Computed values

P42/nmc ZrO$_2$ containing 6.25 cation% La, 6.25 cation% Ga and compensating vacancies on 3.12% of O sites, relaxed lattice parameters and positions (zero stress), one Zr$_{28}$La$_2$Ga$_2$O$_{62}$ SQS, no configurational averaging
functional: r2SCAN+rVV10
remark: the tetragonal cell is distorted, and is tetragonal only on average
density: 6.028 g/cm³
effective polar phonon frequency: 258 cm-1

Ce-doped tetragonal HfO$_2$ (P42/nmc) with 9.38% of the cation sites substituted, relaxed lattice parameters and positions (zero stress), one Hf$_{29}$Ce$_3$O$_{64}$ SQS, no configurational averaging
functional: r2SCAN+rVV10
density: 10.228 g/cm³
effective polar phonon frequency: 165 cm-1

monoclinic P21/c Hf$_{0.5}$Zr$_{0.5}$O$_2$ with 6.25% cation-site Sc doping and 1.56% of O sites vacant for charge compensation, ε$_{xx}$ = ε$_{yy}$ = +1% referred to the polar phase's (111) plane, this phase's own lowest-energy orientation, one SQS realization, Hf$_{15}$Zr$_{15}$Sc$_2$O$_{63}$
functional: r2SCAN+rVV10
density: 8.063 g/cm³
effective polar phonon frequency: 343 cm-1

Y-substituted wurtzite Al$_{0.75}$Sc$_{0.25}$N (8.33% cation-site substitution), (0001) film, +3% epitaxial strain, one Al$_{32}$Sc$_{12}$Y$_4$N$_{48}$ SQS supercell
functional: r2SCAN+rVV10
density: 3.505 g/cm³
effective polar phonon frequency (perpendicular to c): 559 cm-1
effective polar phonon frequency (along c): 427 cm-1

solid Al2(C8H15N2)2(Me)4 (C8H15N2 has SMILES CC(C)(C)N=C1CCC[N-]1), molecular crystal, sp. gr. P21/c, Z(primitive) = 4
functional: rev-vdW-DF2
density: 1.148 g/cm³
lattice constant along the unique axis: 17.794 Å

Hf$_{0.5}$Zr$_{0.5}$O$_2$ in the polar orthorhombic Pca2_1 phase, (011) film, +2% epitaxial strain, one Hf$_{16}$Zr$_{16}$O$_{64}$ SQS supercell
functional: r2SCAN+rVV10
density: 8.074 g/cm³
effective polar phonon frequency: 288 cm-1

monoclinic P21/c HfO$_2$ with 6.25% cation-site Lu doping and 1.56% of O sites vacant for charge compensation, relaxed lattice parameters and positions (zero stress), one Hf$_{30}$Lu$_2$O$_{63}$ SQS, no configurational averaging
functional: r2SCAN+rVV10
density: 10.097 g/cm³
effective polar phonon frequency: 343 cm-1

Y-doped polar orthorhombic HfO$_2$ (Pca2₁) with Y on 6.25% of cation sites and charge-compensating vacancies on 1.56% of O sites, (001) film, 0% epitaxial strain, one Hf$_{30}$Y$_2$O$_{63}$ SQS supercell
functional: r2SCAN+rVV10
density: 10.136 g/cm³
effective polar phonon frequency: 305 cm-1

tetragonal (P42/nmc) ZrO2 with La on 6.25% of the cation sites, Al on 6.25% of the cation sites and compensating vacancies on 3.12% of the O sites, stress-free, one quasi-random Zr28La2Al2O62 cell
functional: r2SCAN+rVV10
remark: the tetragonal cell is distorted, and is tetragonal only on average
density: 5.937 g/cm³
effective polar phonon frequency: 278 cm-1

solid Zn(ptac)2(CH4O)2 (CH4O has SMILES CO), molecular crystal, space group P-1, 1 formula unit per primitive cell
functional: rev-vdW-DF2
density: 1.574 g/cm³

cation-codoped polar orthorhombic ZrO$_2$ containing La (6.25% of cation sites) and Ta (6.25% of cation sites), (001) film, 0% epitaxial strain, one Zr$_{28}$La$_2$Ta$_2$O$_{64}$ SQS supercell
functional: r2SCAN+rVV10
density: 6.347 g/cm³
effective polar phonon frequency: 289 cm-1

tetragonal (P42/nmc) ZrO2 with Nb on 6.25% of the cation sites and N on 3.12% of the anion sites, stress-free, one quasi-random Zr30Nb2O62N2 cell
functional: r2SCAN+rVV10
density: 6.088 g/cm³
effective polar phonon frequency: 212 cm-1

tetragonal HfO$_2$:Al,Nb (P42/nmc, 6.25% Al and 6.25% Nb relative to all cations), relaxed lattice parameters and positions (zero stress), one Hf$_{28}$Al$_2$Nb$_2$O$_{64}$ SQS, no configurational averaging
functional: r2SCAN+rVV10
remark: the tetragonal cell is distorted, and is tetragonal only on average
density: 9.799 g/cm³

wurtzite-structure AlN containing 25 at.% zinc and 25 at.% tin relative to total cations, relaxed lattice parameters and positions (zero stress), one Al$_{24}$Zn$_{12}$Sn$_{12}$N$_{48}$ SQS, no configurational averaging
functional: r2SCAN+rVV10
density: 5.159 g/cm³
effective polar phonon frequency (perpendicular to c): 537 cm-1
effective polar phonon frequency (along c): 504 cm-1

wurtzite-structure GaN containing 4.17 at.% zinc and 4.17 at.% tin relative to total cations, relaxed lattice parameters and positions (zero stress), one Ga$_{44}$Zn$_2$Sn$_2$N$_{48}$ SQS, no configurational averaging
functional: r2SCAN+rVV10
density: 6.195 g/cm³
effective polar phonon frequency (perpendicular to c): 546 cm-1
effective polar phonon frequency (along c): 523 cm-1

P42/nmc-phase ZrO$_2$ whose cation sites are 6.25% Lu and whose O sites are 1.56% vacant, the vacancies compensating the dopant, ε$_{xx}$ = ε$_{yy}$ = -2% referred to the polar phase's (111) plane, this phase's own lowest-energy orientation, one SQS realization, Zr$_{30}$Lu$_2$O$_{63}$
functional: r2SCAN+rVV10
density: 6.368 g/cm³
effective polar phonon frequency: 242 cm-1